Crystal, System, Theory, Remark, Result
SiO2 on Si0.5Ge0.5(001) strained to Si, "O atom (bonded to 2 Si at 1.61 to 1.67 Å with an angle of 134°; 3.0 Å from the defect's centre; 1.4 Å into the amorphous SiO2 from the interface) at a Si dangling bond (backed by two Si and one Ge, a centre of the Pb family) with B in place of the Si (charge -1; spin moment 1 μB; 1.1 Å into the Si0.5Ge0.5 from the interface) in a stack", PBEsol ΔSCF on HSE06 geometries, atoms' shifts narrowly missed their lab check; one small model of the interface; the alloy is an ordered stand-in, initial-state part of the O 1s shift (relative to the same atom without the defect) -0.45 eV; final-state (screening) part of the O 1s shift (relative to the same atom without the defect) -0.02 eV
bare monoclinic HfO2(-111), "surface O atom (bonded to N of the adsorbate; 2.2 Å above the adsorbate-free surface's top heavy atom) beside reacted NF3 (split into NO (with O from the slab, with no bond to the surface) and 3 × F (on Hf)), coverage 0.76 per nm²", r²SCAN ΔSCF on r²SCAN+rVV10 geometries, "its lab check passed, but had no case like this; other products may be lower", initial-state part of the O 1s shift (relative to the substrate's own line) 6.02 eV
o-phase Hf0.5Zr0.5O2(100) on an amorphous SiO2 layer, O atom (bonded to 2 Zr at 2.01 to 2.20 Å and 1 Hf at 2.11 Å; 3.0 Å from the defect's centre; 1.8 Å into the orthorhombic Hf0.5Zr0.5O2 from the interface) at an O vacancy (charge -1; spin moment 1 μB; 0.3 Å into the orthorhombic Hf0.5Zr0.5O2 from the interface) in a stack, PBEsol ΔSCF on HSE06 geometries, atoms' shifts narrowly missed their lab check; one small model of the interface; the alloy is an ordered stand-in, initial-state part of the O 1s shift (relative to the same atom without the defect) -0.13 eV; final-state (screening) part of the O 1s shift (relative to the same atom without the defect) -0.06 eV
pristine p(2×2)-reconstructed Ge(100) with buckled dimers, "O atom (bonded to C, and to Ge of the surface) of intact adsorbed acetic acid, coverage 0.78 per nm²", r²SCAN ΔSCF on r²SCAN+rVV10 geometries, not checked against measurements, initial-state part of the O 1s shift (relative to O bonded to C in gaseous AcOH) 2.47 eV
hydroxylated h-La2O3(0001) with 10.0 OH nm⁻², "O atom (in CH3O3S; bonded to S, and to La of the surface; accepting an H bond from O) of the adsorbed product of the step OH* + MeSO3H → O3SMe* + H2O, coverage 0.83 per nm²", r²SCAN ΔSCF on r²SCAN+rVV10 geometries, "its lab check passed, but had no case like this; one of several forms of this termination; the surface is metastable, as it has a lower form; the substrate's O line converged slowly; the product may have lower forms", initial-state part of the O 1s shift (relative to the substrate's own line) 2.43 eV
amorphous Al2O3 with 7.2 OH groups/nm², "O atom (bonded to C, and to Al of the surface) of intact adsorbed HCHO, coverage 0.90 per nm²", r²SCAN ΔSCF on r²SCAN+rVV10 geometries, "not checked against measurements; one small patch, and a learned potential made the glass; the surface is metastable, as it has a lower form; at best metastable, as a reacted form is lower", initial-state part of the O 1s shift (relative to O bonded to C in gaseous HCHO) 1.78 eV
HfO2/SiO2 on Si(110), "O atom (bonded to 2 Si at 1.62 to 1.65 Å with an angle of 139°; 3.3 Å from the defect's centre; 0.6 Å into the amorphous SiO2 from the Si/SiO2 interface at the channel's lower face) at a Si dangling bond (backed by three Si, a centre of the Pb family) (charge 0; spin moment 1 μB; 0.9 Å into the Si from the Si/SiO2 interface at the channel's lower face) in a stack", PBEsol ΔSCF on HSE06 geometries, atoms' shifts narrowly missed their lab check; one small model of the interface, initial-state part of the O 1s shift (relative to the same atom without the defect) 0.02 eV; final-state (screening) part of the O 1s shift (relative to the same atom without the defect) -0.01 eV
"OH/H-terminated Si(100)-(2×1) (one of each per dimer, all OH on the same side of the dimer row)", "O atom (in MoO2; bonded to Mo; one of 2 alike) of the adsorbed product of the step O-H* + O-MoO2Cl* → (O)2MoO2* + HCl (earlier: MoO2Cl2 binds at O-H and loses Cl as HCl), coverage 0.85 per nm²", r²SCAN ΔSCF on r²SCAN+rVV10 geometries, not checked against measurements; the product may have lower forms, initial-state part of the O 1s shift (relative to O bonded to Mo in gaseous MoO2Cl2) -1.42 eV
4H-SiC(11-20) with an overlayer of SiO2, O atom (bonded to 2 Si at 1.62 to 1.63 Å with an angle of 139°; 3.2 Å from the defect's centre; 3.5 Å into the amorphous SiO2 from the interface) at interstitial C (charge -1; spin moment 1 μB; 4.5 Å into the amorphous SiO2 from the interface) in a stack, PBEsol ΔSCF on HSE06 geometries, atoms' shifts narrowly missed their lab check; one small model of the interface, initial-state part of the O 1s shift (relative to the mean line inside the amorphous SiO2 without the defect) -0.08 eV; final-state (screening) part of the O 1s shift (relative to the mean line inside the amorphous SiO2 without the defect) -0.15 eV
bare monoclinic ZrO2(-111), "O atom (in HO2; bonded to H and O, and to Zr of the surface) of reacted H2O2 (split into HO2 (on Zr) and H (on O)), coverage 0.75 per nm²", r²SCAN ΔSCF on r²SCAN+rVV10 geometries, not checked against measurements; other products may be lower, initial-state part of the O 1s shift (relative to O bonded to H and O in gaseous H2O2) 0.67 eV
SiO2 on Si(110) (model 2), "O atom (bonded to 2 Si at 1.62 to 1.65 Å with an angle of 150°; 3.5 Å from the defect's centre; 0.1 Å into the amorphous SiO2 from the interface) at a Si dangling bond (backed by three Si, a centre of the Pb family) (charge 0; spin moment 1 μB; 1.2 Å into the Si from the interface) in a stack", PBEsol ΔSCF on HSE06 geometries, atoms' shifts narrowly missed their lab check; one small model of the interface, initial-state part of the O 1s shift (relative to the same atom without the defect) 0.01 eV; final-state (screening) part of the O 1s shift (relative to the same atom without the defect) -0.02 eV
amorphous InGaZnO4 with 6.9 OH groups/nm², "O atom (in ClMoO2; bonded to Mo; accepting an H bond from O; one of 2 alike) of the adsorbed product of the step O-H* + MoO2Cl2 → O-MoO2Cl* + HCl, coverage 0.86 per nm²", r²SCAN ΔSCF on r²SCAN+rVV10 geometries, "not checked against measurements; one small patch, and a learned potential made the glass; the surface is metastable, as it has a lower form; the product may have lower forms", initial-state part of the O 1s shift (relative to O bonded to Mo in gaseous MoO2Cl2) -1.19 eV
zircon-type HfSiO4, "Hf vacancy, charge 0, atom: O with 1 O at 1.49 Å, 1 Si at 1.71 Å and 1 Hf at 2.35 Å, 2.3 Å from the defect", r²SCAN ΔSCF, such values missed their lab check, initial-state part of the O 1s shift (relative to the perfect crystal) 2.47 eV
all-amorphous Al2O3-on-InGaZnO4 stack, O atom (bonded to 3 Al at 1.78 to 1.82 Å; 2.9 Å from the defect's centre; 1.5 Å into the amorphous Al2O3 from the interface) at an O vacancy with added N (charge 0; spin moment 1 μB; 0.6 Å into the amorphous InGaZnO4 from the interface) in a stack, PBEsol ΔSCF on HSE06 geometries, atoms' shifts narrowly missed their lab check; one small model of the interface, initial-state part of the O 1s shift (relative to the same atom without the defect) -0.06 eV; final-state (screening) part of the O 1s shift (relative to the same atom without the defect) -0.05 eV
all-amorphous HfO2-on-Al2O3 stack, O atom (bonded to 3 Hf at 2.03 to 2.24 Å; 1.8 Å from the defect's centre; 2.5 Å into the amorphous HfO2 from the interface) at an O vacancy (charge +1; spin moment 1 μB; 4.1 Å into the amorphous HfO2 from the interface) in a stack, PBEsol ΔSCF on HSE06 geometries, atoms' shifts narrowly missed their lab check; one small model of the interface; includes a wider rearrangement of the stack, initial-state part of the O 1s shift (relative to the mean line inside the amorphous HfO2 without the defect) 0.66 eV; final-state (screening) part of the O 1s shift (relative to the mean line inside the amorphous HfO2 without the defect) -0.05 eV
low-cristobalite SiO2 (101) facet terminated by single silanols at 4.9/nm², "O atom (in Cl3MoO; bonded to Mo) of the adsorbed product of the step O-H* + MoOCl4 → O-MoOCl3* + HCl, coverage 0.61 per nm²", r²SCAN ΔSCF on r²SCAN+rVV10 geometries, "its lab check passed, but had no case like this; the product may have lower forms", initial-state part of the O 1s shift (relative to the substrate's own line) 2.23 eV